DFT results

a free-standing (010) film of 6 cation layers cut from monoclinic (P21/c) HfO2, with 4 H2O taken up on each face per 26 Å² cell | r2SCAN+rVV10 (remark: not checked against measurements) | effective co-ordination number of cation layer 1, counting inwards from each face and averaging the two: 6.8 | effective co-ordination number of cation layer 2, counting inwards from each face and averaging the two: 6.8 | effective co-ordination number of cation layer 3, counting inwards from each face and averaging the two: 6.8
low-density a-InGaZnO₄ (ρ = 5.24 g/cm³), O atom (neighbours Ga at 1.85 Å (which has 4 O), Zn at 1.93 Å (4 O), In at 2.17 Å (6 O); 3.27 Å from the defect) at an O vacancy (charge 0; the missing O was bonded to 1 Ga and 2 Zn; nearest metals Ga at 1.6 Å, Zn at 1.7 Å, Zn at 2.1 Å, Zn at 2.9 Å and Ga at 3.0 Å) | DFT (r2SCAN) (remark: such values missed their lab check; a learned potential made the glass; includes a lasting rearrangement of the glass) | ¹⁷O QCC (C_Q): 4.26 MHz | η (EFG): 0.39
zinc blende indium(III) arsenide (F-43m, no. 216), C_As, atoms exchanged with reservoirs of the pure elements | hybrid DFT (HSE06) (remark: not checked against measurements) | defect formation energy at mid-gap: 3.62 eV | stable charge state q at midgap E_F: -1 e | defect formation energy ΔH_D,q (q = -1, E_F = E_V): 3.84 eV
wurtzite Al0.83Sc0.17N with Y on 8.33% of the cation sites, stress-free, one quasi-random Al36Sc8Y4N48 cell | hybrid DFT (HSE06) (remark: not checked against measurements) | a-axis lattice parameter: 3.247 Å | c lattice parameter: 5.028 Å
Ga-Zn-O in the amorphous phase (Ga:Zn at. ratio 5:1), H atom (neighbours Ga at 1.59 Å (which has 3 O), Ga at 1.86 Å (3 O); nearest O at 2.35 and 2.47 Å) at an O vacancy holding one H (charge 0; as H on metal; the missing O was bonded to 3 Ga; nearest metals Ga at 1.8 Å, Ga at 1.9 Å, Ga at 2.3 Å, Ga at 2.9 Å and Ga at 3.3 Å) | HSE06 on r2SCAN geometries (remark: a learned potential made the glass; this form is never the stable one in HSE06) | s-orbital spin population in the atom's PAW sphere: 0.000 electrons
carbon (Fd-3m, no. 227), under (111)[-1-12] shear, all other stress components relaxed | DFT (r2SCAN) | small-strain shear modulus: 525 GPa
hydroxylated α-cristobalite SiO₂(101) (4.9 OH/nm², single silanols), etch step (*O)3SiF + CF4(g) → (*O)2SiF2 + *OCF3 (CF4 breaking the Si-O back bond), supercell cross-section 1.63 nm² | r2SCAN+rVV10 | highest occupied orbital energy of the initial slab on the absolute vacuum scale: -8.21 eV | energy of the lowest unoccupied state of the initial slab, referenced to vacuum: -1.53 eV | change in the slab's outward dipole per simulation cell on going from the unreacted surface to the saddle point: 0.49 e Å
clean W(110) surface, reaction MoCl5 → MoCl4* + Cl* at a full inhibitor layer of pyridine (bound by pyridine → C5H4N* + ½ H2; 4.7 per nm²), simulation cell cross-section 1.48 nm² | optB88-vdW//r2SCAN+rVV10 (remark: not checked against measurements; the inhibitors move aside, over an unknown barrier) | reaction energy to the adsorbed products, relative to the separated reactants: -1.33 eV
[Fe(C₃H₆NO₃)(H₂O)₄]2+ in water, octahedral, sextet, ligand bound by 1 alcohol O and 1 carboxyl O, protonated at amine N; ligand, in any protonation state: L-serinate | ωB97M-V/SMD//B3LYP-D4 with no outer waters | Wiberg bond order from Fe to the ligand's alcohol O: 0.68 | Wiberg bond order between iron and the coordinated carboxyl oxygen: 0.33 | lowest Fe–H2O bond order (Wiberg): 0.16 | highest Wiberg bond index (WBI) between Fe and a coordinated water molecule: 0.21
TaBr₅/Al-terminated Al₃Ta(110) with an Br precoverage of 7.2 nm⁻², cell cross-section 1.4 nm^2 | optB88-vdW//rev-vdW-DF2 (remark: the same calculation in rev-vdW-DF2 missed its lab check on clean surfaces; the surface itself rearranges; may include a further rebuilding of the surface; it binds differently on the clean surface) | ΔE_ads relative to the clean surface (positive = weaker adsorption): 1.71 eV
germanium (Fd-3m, no. 227), compression ∥ [100], all other σ_ij = 0 | DFT (r2SCAN) (remark: on a k-mesh that may miss the band edges) | theoretical band gap at 22% compressive strain: 0.00 eV
LiZnGe (P-6m2, no. 187), structure optimized with r2SCAN | HSE06 + Boltzmann transport with a constant relaxation time (remark: the same calculation in r2SCAN missed its lab check on Hall coefficients for a constant mean free path; so anisotropic that a polycrystal's value can lie far from the mean) | low-field Hall coefficient R_0 for H ∥ a at T = 295 K: 7.27 ×10⁻¹⁰ m³/C | low-field ordinary Hall coeff. (295 K, B ∥ c, n-type negative): 4.09 ×10⁻¹⁰ m³/C | orientationally averaged weak-field ordinary Hall coefficient at 295 K: 6.21 ×10⁻¹⁰ m³/C
Er-doped monoclinic ZrO₂ (P21/c) with Er on 6.25% of cation sites and charge-compensating vacancies on 1.56% of O sites, epitaxial constraint: polar phase (001), biaxial strain +2%, orientation of lowest energy for this phase, 1 SQS, Zr₃₀Er₂O₆₃ | r2SCAN+rVV10 | volume per cation: 35.60 Å3 | mean in-plane stress (tensile positive): 0.1 GPa
conversion of HF + Zr(OH)₃(OSi(OH)₃) to SiF(OH)₃ + Zr(OH)₄ in water, undissociated solutes at 1 mol L⁻¹ in pure water, no explicit solvent molecules | LC-ωPBE-D3(BJ)/SMD//B3LYP-D4 (remark: checked against only a few measurements; the continuum hydrates HF too weakly) | Gibbs free energy of reaction at 25 °C: -18.1 kJ mol⁻¹
amorphous Ta₂O₅ with 4.7×10¹⁴ OH/cm², (benzene)(1,3-cyclohexadiene)ruthenium adsorbed, simulation cell cross-section 1.27 nm² | transition-state theory on optB88-vdW//r2SCAN+rVV10 (remark: not checked against measurements; one patch of a glass that a learned potential made; the slab has a lower form) | Arrhenius activation energy for molecular desorption (250 °C): 1.26 eV | log10 of the molecular desorption rate constant in s⁻¹ at 150 °C: 3.0 | log10 of the molecular desorption rate constant in s⁻¹ at 250 °C: 5.9 | log10 of the molecular desorption rate constant in s⁻¹ at 350 °C: 7.9 | log10 of the molecular desorption rate constant in s⁻¹ at 450 °C: 9.3
bixbyite In2O3 (Ia-3), Si on In's site, charge +1, S6 symmetry, local vibrational mode: the highest of 3 found about its light atoms, mostly of atoms other than the defect's Si | DFT (r2SCAN) (remark: its lab check passed, but had no case like this; further local modes may be missing) | harmonic wavenumber: 666 cm^-1
amorphous indium gallium zinc oxide with an atomic ratio of In:Ga:Zn = 10:1:1, O atom (bonded to 4 In; 2.58 Å from the defect) at interstitial H (charge -1; as a hydroxyl; nearest metals Zn at 2.5 Å, In at 2.6 Å, In at 2.6 Å, In at 3.0 Å and In at 3.3 Å) | LAK on r2SCAN geometries (remark: such values missed their lab check; a learned potential made the glass; it may ionize in a larger cell; metals trap two of the electrons, and in HSE06 such forms are almost never as stable as charge +1) | ¹⁷O QCC (C_Q): 1.62 MHz
reaction Hf(N(CH3)2)2* → Hf(CH3NCH2)(N(CH3)2)* + H* on Si-terminated HfSi(210) (axes b < c < a) | RPBE//rev-vdW-DF2 (remark: this method puts whole depositions too far uphill) | reaction energy relative to isolated adsorbed species, without coadsorbate interactions: 0.14 eV
IrAl (Pm-3m, no. 221), oxygen atoms inserted at random interstitial positions, 11.8 for every 100 atomic sites of the perfect crystal | DFT (PBEsol) (remark: a cell changed shape, which a film might not allow; not fully relaxed) | typical nearest-neighbor distance d(O–O): 2.77 Å | typical distance d(O–Al) to the closest Al atom: 1.82 Å | typical distance d(O–Ir) to the closest Ir atom: 2.06 Å | typical nearest-neighbor distance d(Al–Al): 2.90 Å | typical distance d(Al–Ir) to the closest Ir atom: 2.49 Å | typical nearest-neighbor distance d(Ir–Ir): 2.84 Å
the gas-phase reaction CH3CHCHC(CH3)O → CH3CHCHCO + CH3 | RPBE//PBE0-D3(BJ) | molar reaction enthalpy at 298 K: 301.6 kJ mol⁻¹
F-atom loss on electron ionization of gaseous CF₃OCHF₂ (products: CF₃OCHF⁺ + F + 2 e⁻), parent molecule: difluoromethyl trifluoromethyl ether | B2GP-PLYP-D3(BJ)//ωB97X-D3(BJ) (remark: this method's mean absolute error is over its lab check's limit) | thermochemical threshold E_th(0 K): 13.04 eV
t-phase ZrO₂ (space group P42/nmc) with 6.25 cation% La and 3.12 cation% W, fully relaxed Zr₂₉La₂WO₆₄ supercell, one special quasi-random structure | DFT (r2SCAN) (remark: not checked against measurements) | pseudocubic short-axis length: 5.135 Å | intermediate pseudocubic lattice parameter: 5.135 Å | largest pseudocubic lattice parameter: 5.259 Å
beta-trisilicon tetranitride, (Oᵢ–P_Si) defect complex, charge-state-specific ground-state geometry | DD-r2SCAN (remark: the supercell may bias an open shell's anisotropy; not checked against measurements) | lowest principal value of the force dipole tensor at defect charge q = 0 (positive when it dilates the crystal): -9.9 eV | second-largest principal component of the elastic dipole tensor for charge state 0 (positive if the defect expands the lattice): 7.5 eV | largest eigenvalue of the defect force-dipole tensor at charge 0 (positive when the defect expands the lattice): 11.7 eV
silicon (100) surface (2×1) whose dimers each carry one hydrogen atom and one OH group, with all the groups on the same side of the row, O atom (in Cl2MoO2; bonded to Mo, and to Si of the surface) of reacted MoO2Cl2 (inserted into a surface Si-Si bond), θ = 0.85 nm⁻² | r2SCAN on r2SCAN+rVV10 geometries (remark: other products may be lower; less sure, as electrons probably drifted into a level that the hole pulls down) | Bader charge on O in the core-hole state, including the charge of the hole: -0.84 e | ΔN_Bader of the adsorbate (core-hole state minus ground state, overestimates charge transfer): 0.46
wurtzite AlN with Sc on 25% of the cation sites, (0001) film at -2% biaxial strain, one quasi-random Al36Sc12N48 cell, uniform polarization reversal through the layered hexagonal structure | r2SCAN+rVV10 | spontaneous polarisation along c, taken as half the switched charge: 128.8 μC/cm2 | mean anion displacement relative to the cations: 1.202 Å | anion effective charge Z_eff averaged over its displacement: -2.94 e
hydrogen-terminated Si₀.₅Ge₀.₅ (100)-(2×1) with singly capped dimer atoms, modified by adding 0.8 × 10¹⁴ cm⁻² of HCl, recoil ejection of SiH2 from the surface, 6.202 eV of recoil energy imparted along the outward normal to the entire SiH₂ moiety, attached via 2 Si–Si bonds with its Si lying 1.84 Å beneath the topmost atom, 1.22 nm² simulation cell, 0 K, single run | r2SCAN molecular dynamics | maximum substrate atom displacement at the moment of SiH₂ escape: 0.63 Å
cadmium metal (P6₃/mmc, no. 194), γ-line for a rigid shift of 1/3[-1-123] on the (11-22) plane | DFT (r2SCAN) | magnitude of the slip vector: 6.526 Å
C in place of O with additional F near the interface of amorphous SiO₂ atop amorphous InGaZnO₄ in model 2, 2.0 angstroms inside the InGaZnO₄ (amorphous) from interface 1 | TASK (remark: one site in one model; a metastable level in HSE06; includes a wider rearrangement of the stack; the same calculation in HSE06 missed its lab check) | (+2/+1) charge transition level above the VBM of amorphous InGaZnO₄: 1.23 eV
gas-phase dissociative electron attachment e⁻ + SiCl3(NMe2) → SiCl2(NMe2) + Cl⁻ | ωB97M-V//ωB97X-D3(BJ) (remark: not checked against measurements) | thermochemical threshold E_th(0 K): 1.22 eV
gas-phase dissociation SiMe2F2 → SiMe2F + F | CCSD(T)//ωB97X-D3(BJ) (remark: not checked against measurements) | bond dissociation energy (BDE) at 0 K: 7.06 eV
cyclo[CCCHCHCHCH]* → cyclo[CCCCHCHCH]* + H* on Mo(321) | rev-vdW-DF2 | TS C···H distance (bond cleavage): 1.53 Å | modulus of the imaginary harmonic frequency of the transition structure on a rigid slab: 1132 cm^-1 | net charge on the adsorbate at the saddle point (Bader partitioning): -1.97 e | zero-point energy correction to the forward activation energy: -0.19 eV
cubic yttrium(III) oxide, S_O | r2SCAN with HSE06 band edges (remark: an unsure finite-size correction; the host's gap may be too narrow) | (6+/4+) CTL above the VBM: 0.87 eV | (6+/4+) CTL below the CBM: 4.79 eV | (4+/2+) CTL above the VBM: 0.93 eV | (4+/2+) CTL below the CBM: 4.72 eV